[PET-OMat-S (machine-learned potential)] Zn7Se2Te5 in R3m: average volume per atom = 28 Å3/atom